1. SrAg5 (space group P6/mmm), (10-11) surface, ending in half a plane of Ag over Ag and SrAg2: r2SCAN shift of the outer Ag atoms toward the vacuum, relative to the slab midplane -0.19 angstrom
2. C₈H₇CoN₃O₂S₂ (space group No. 2), (011) slab, terminated by S over C: r²SCAN+rVV10 shift of the outer S atoms toward the vacuum, relative to the slab midplane 0.01 angstrom
3. Sr₄Pd₅P₅ (space group No. 63), (152) slab, terminated by 2 P over 2 P and PdP: r2SCAN shift of the outer P atoms toward the vacuum, relative to the slab midplane -0.33 angstrom
4. YZr2N3 (space group I4/mmm), (110) surface, ending in YZr2N3 over YZr2N3: r2SCAN shift of the outer Zr atoms toward the vacuum, relative to the slab midplane -0.20 angstrom, shift of the outer Y atoms toward the vacuum, relative to the slab midplane 0.09 angstrom
5. AgZn₂InTe₄ (space group No. 121), (101) slab, terminated by half a plane of Ag over Te: r²SCAN+rVV10 shift of the outer Ag atoms toward the vacuum, relative to the slab midplane -0.93 angstrom
6. Y₆VO₁₂ (space group No. 148), (213̄4) slab, terminated by Y₆VO₁₂ over Y₆VO₁₂: r2SCAN shift of the outer V atoms toward the vacuum, relative to the slab midplane -0.42 angstrom
7. Sr₃Al₂Ge₄ (space group No. 12), (001) slab, terminated by Ge over Al: r2SCAN shift of the outer Ge atoms toward the vacuum, relative to the slab midplane 0.02 angstrom
8. Ir5Sn7 (space group I4mm), (110) surface, ending in half a plane of Sn over Sn: r2SCAN shift of the outer Sn atoms toward the vacuum, relative to the slab midplane -0.35 angstrom
9. Sr₃GaRhO₆ (space group No. 167), (011̄2) slab, terminated by half a plane of SrGa over O: r2SCAN shift of the outer Sr atoms toward the vacuum, relative to the slab midplane -0.04 angstrom, shift of the outer Ga atoms toward the vacuum, relative to the slab midplane -0.11 angstrom
10. pre-perovskite lead titanate, (100) slab, terminated by Pb (out of PbO) over O, O, O (out of PbO) and PbTi: r2SCAN shift of the outer Pb atoms toward the vacuum, relative to the slab midplane -0.18 angstrom
11. Na₂Mg₂NiH₆ (space group No. 62), (101) slab, terminated by Na over 2 H (out of NaH₂), Na, Na (out of NaH₂) and NaH₃: r2SCAN shift of the outer Na atoms toward the vacuum, relative to the slab midplane -0.05 angstrom
12. MgPSeS₂ (space group No. 12), (001) slab, terminated by Se over 2 S: r²SCAN+rVV10 shift of the outer Se atoms toward the vacuum, relative to the slab midplane 0.03 angstrom
13. SnO(SO4) (space group C2/c), (100) surface, ending in O over O and SnOS: r2SCAN shift of the outer O atoms toward the vacuum, relative to the slab midplane 0.11 angstrom
14. palladium diantimonide (PdSb₂) (space group No. 205), (100) slab, terminated by Sb over Pd: r2SCAN shift of the outer Sb atoms toward the vacuum, relative to the slab midplane -0.26 angstrom
15. Mn5Si2 (space group P41212), (100) surface, ending in Mn over Si: r2SCAN shift of the outer Mn atoms toward the vacuum, relative to the slab midplane 0.08 angstrom
16. spinel ZnGa2O4 (space group Fd-3m), (100) surface, ending in half a plane of Zn over 2 O: r2SCAN shift of the outer Zn atoms toward the vacuum, relative to the slab midplane -0.62 angstrom